First-principles data

With MACE-MPA-0 (machine-learned potential), we obtain for tetragonal Pd3ScMg2 [P4/mmm] a lowest optical phonon frequency at Γ (imaginary shown as negative) of 80.29 cm⁻¹.
With DFT-r2SCAN, we obtain for rhombohedral ScAsS3 [R3c] a lowest optical phonon frequency at Γ (imaginary shown as negative) of 68.75 cm⁻¹, a mean electronic dielectric constant ε∞ of 6.775 and a directionally averaged long-wavelength refractive index of 2.603.